We ran HSE on Pb incorporated on the In sublattice in Y-Rh-Ag-In compound Y3Rh2AgIn3 (P-62m, #189) (11.1% Pb doping) and found that its density of states within about 0.4 eV of the Fermi energy is 0.478 states/eV per atom. When Ta incorporated on the W sublattice (site 1 of 2) in tin tungsten molybdenum sulfide SnW2MoS8 (Pmm2, #25) (site fraction 1/4) is calculated with TM, the density of states within about 0.4 eV of the Fermi energy is 0.305 states/eV per atom. We ran HSE on Pb substituting for As in HfTiAsP (P-3m1) (1 in 8) and found that its density of states within about 0.4 eV of the Fermi energy is 0.281 states/eV per atom. When the neutral C interstitial in Cu-Zn compound Cu7Zn (Fm-3m, #225) (supercell of 32 atoms) is calculated with LDA, the density of states within about 0.4 eV of the Fermi energy is 0.291 states/eV per atom. We ran GGA-PBEsol on a neutral vacancy on the Zn sublattice in Ir-Zn compound Ir7Zn (Fm-3m, #225) (supercell of 32 atoms) and found that its density of states within about 0.4 eV of the Fermi energy is 0.845 states/eV per atom. We ran HSE on TaMoRuCo4Rh (Amm2, #38) and found that its density of states within about 0.4 eV of the Fermi energy is 0.469 states/eV per atom and its ΔH_mix relative to TaMoRuCo5 (Amm2) and TaMoRuRh5 (Amm2) is 8.465 meV per atom. We ran r²SCAN on Co2PtCu4Al3 (P3m1) and found that its density of states within about 0.4 eV of the Fermi energy is 0.470 states/eV per atom, its spin polarisation of the electronic states near the Fermi level is -23.92 % and its maximum site-projected spin moment is 1.827 μB. When a neutral N interstitial in CaLa2CSn (P4/mmm) (30-atom cell) is calculated with HSE, the density of states within about 0.4 eV of the Fermi energy is 0.241 states/eV per atom. We ran r²SCAN on a neutral vacancy on the Pd sublattice (site 3 of 5) in Mn-Pd-Cu compound MnPd14Cu (P4/mmm, #123) (supercell of 32 atoms) and found that its density of states within about 0.4 eV of the Fermi energy is 1.148 states/eV per atom, its spin polarisation of the electronic states near the Fermi level is -19.91 %, its net spin magnetisation per cell is 17 μB and its maximum site-projected spin moment is 4.273 μB. We ran BEEF-vdW on the neutral O interstitial in W-Mo compound WMo8 (I4/mmm, #139) (supercell of 27 atoms) and found that its density of states within about 0.4 eV of the Fermi energy is 0.673 states/eV per atom. We ran r²SCAN on Zr4VIrGa2 (I4/mmm) and found that its density of states within about 0.4 eV of the Fermi energy is 0.755 states/eV per atom. When Cu substituting for Au (5-fold site) in YAu2Al4Si (P4/nmm) (1 in 8) is calculated with r²SCAN-L, the density of states within about 0.4 eV of the Fermi energy is 0.218 states/eV per atom. We ran LDA on AuBiOS (Cmme, #67) and found that its density of states within about 0.4 eV of the Fermi energy is 0.049 states/eV per atom. We ran GGA-PBEsol on a neutral vacancy on the C sublattice (next to 2 Hf and 4 Nb) in hafnium niobium carbide HfNb5C4 (P-1, #2) (supercell of 30 atoms) (remark: doubtful: it relaxed to a cell whose proportions differ from the given one's by over 8%) and found that its density of states within about 0.4 eV of the Fermi energy is 0.506 states/eV per atom. When the neutral B interstitial in La-Au-Al compound La2Au7Al3 (P2/m, #10) (supercell of 24 atoms) is calculated with r²SCAN+SOC, the density of states within about 0.4 eV of the Fermi energy is 0.388 states/eV per atom. When Cd incorporated on the Sb sublattice in Nb5Ge2Sb (Fmmm, #69) (site fraction 1/4) is calculated with rev-vdW-DF2, the density of states within about 0.4 eV of the Fermi energy is 0.517 states/eV per atom.